DFT results

1. Ti3TaPd (space group C2/m): r²SCAN E_form -0.20 eV atom⁻¹
2. Ti4LaBa3O12 (space group No. 123): r²SCAN+U E_form -3.46 eV atom⁻¹